transition-state theory on r²SCAN+rVV10 run on one Cl atom + pristine 1L-WSe2 (1H phase, no substrate) (remark: not checked against measurements; bonds of the sheet break open; new bonds form within the sheet; the atom probably desorbs more easily than it passes; rough, by a factor of ten or more; no tunnelling) finished: log10 of the jump frequency in s⁻¹ from the landing site over the through-membrane barrier at 25 °C = -102.0, lg A for crossing the sheet from the landing state, 25 °C, A in s⁻¹ = 11.1, log10 of the jump frequency in s⁻¹ from the landing site over the through-membrane barrier at 400 °C = -38.9, lg A for crossing the sheet from the landing state, 400 °C, A in s⁻¹ = 11.2